Simulation summary

Task: estimate the HSE06 hybrid DFT result for Fe on Al's site in zinc-blende AlAs in F-43m (in its lowest form at each charge) (remark: not checked against measurements).
Answer: Ω<sub>rel</sub> for q = -1 with E<sub>F</sub> at the valence-band maximum 2.4 Å3, relaxation volume ΔV<sub>rel</sub> of the -1 charge state, Fermi energy at the conduction band edge 5.9 Å3, linear strain dependence of the formation energy under in-plane biaxial tension on (001), defect charge -1, Fermi level pinned at the valence band edge -12 meV/% and slope of defect formation energy vs. tensile strain, uniaxial stress along [110], charge -1, Fermi level at the valence band edge -6 meV/%

Q: What does DD-r2SCAN give for interstitial Ta in alpha-Al2O3 in R-3c (in its lowest form at each charge) (remark: the same atoms are lower as another defect; a doubtful state; not checked against measurements)?
A: The Ω<sub>rel</sub> for q = +4 with E<sub>F</sub> at the valence-band maximum is 24.7 Å3 and the relaxation volume ΔV<sub>rel</sub> of the +4 charge state, Fermi energy at the conduction band edge is 56.9 Å3.

Task: estimate the r2SCAN meta-GGA result for interstitial Br in TiAl3 in I4/mmm (most stable site, Br takes a site of Al and pushes that atom out, Br next to 6 Al and 3 Ti, host Al displaced off the lattice sites) (remark: rough, from a coarse k-mesh).
Answer: defect relaxation volume 27.7 Å3

Q: What does HSE06 hybrid DFT give for a substitutional N atom next to a substitutional Be atom (N<sub>C</sub>–Be<sub>C</sub>) in diamond (carbon) (lowest-energy configuration for each charge state)?
A: The Ω<sub>rel</sub> for q = +1 with E<sub>F</sub> at the valence-band maximum is 3.5 Å3, the relaxation volume ΔV<sub>rel</sub> of the +1 charge state, Fermi energy at the conduction band edge is 4.4 Å3, the linear strain dependence of the formation energy under in-plane biaxial tension on (001), defect charge +1, Fermi level pinned at the valence band edge is -182 meV/%, the minimum ∂E<sub>form</sub>/∂ε over orientations, uniaxial tension along [110] with lateral relaxation, charge state +1, Fermi level at E<sub>v</sub> is -118 meV/% and the strain coefficient of the formation energy (tension positive) for uniaxial loading along [110] with free lateral relaxation, most positive over orientations, charge +1, Fermi level at E<sub>V</sub> is -62 meV/%.

Task: estimate the r2SCAN meta-GGA result for a La-for-Zr substitution next to a Cl-for-O substitution (La<sub>Zr</sub>–Cl<sub>O</sub>) in baddeleyite (zirconia) (lowest-energy configuration for each charge state) (remark: not checked against measurements).
Answer: Ω<sub>rel</sub> for q = +2 with E<sub>F</sub> at the valence-band maximum 20.4 Å3, relaxation volume ΔV<sub>rel</sub> of the +2 charge state, Fermi energy at the conduction band edge 20.7 Å3, linear strain dependence of the formation energy under in-plane biaxial tension on (001), defect charge +2, Fermi level pinned at the valence band edge -279 meV/% and slope of defect formation energy vs. tensile strain, uniaxial stress along [100], charge +2, Fermi level at the valence band edge -103 meV/%

Q: What does DD-r2SCAN give for the H interstitial next to a N-for-O substitution (H<sub>i</sub>–N<sub>O</sub>) in cubic scandium oxide in Ia-3, cubic (lowest-energy configuration for each charge state) (remark: not checked against measurements)?
A: The Ω<sub>rel</sub> at q = 0 is 3.3 Å3, the (dE_f/dε_∥)_min over orientations, (001) biaxial strain, tension positive, q = 0 is -57 meV/%, the max. slope of formation energy vs. (001) biaxial tensile strain across orientational variants of the defect, charge 0 is -23 meV/%, the lowest slope of formation energy vs. tensile strain among defect orientations, uniaxial stress along [110], charge 0 is -41 meV/% and the dE_f/dε for uniaxial stress ∥ [110] (ε > 0 in tension, q = 0, max. over orientations) is 3 meV/%.

Q: What does r2SCAN meta-GGA give for a Re-for-Mg substitution (Re<sub>Mg</sub>) in magnesium oxide (MgO) in Fm-3m, cubic (lowest-energy configuration for each charge state) (remark: not checked against measurements)?
A: The Ω<sub>rel</sub> for q = +1 with E<sub>F</sub> at the valence-band maximum is 3.9 Å3 and the relaxation volume ΔV<sub>rel</sub> of the +1 charge state, Fermi energy at the conduction band edge is 13.7 Å3.

Task: estimate the r2SCAN meta-GGA result for Mg on In's site next to Mo on In's site in bixbyite In2O3 in Ia-3 (in its lowest form at each charge) (remark: not checked against measurements).
Answer: Ω<sub>rel</sub> for q = +1 with E<sub>F</sub> at the valence-band maximum -7.9 Å3 and relaxation volume ΔV<sub>rel</sub> of the +1 charge state, Fermi energy at the conduction band edge -2.5 Å3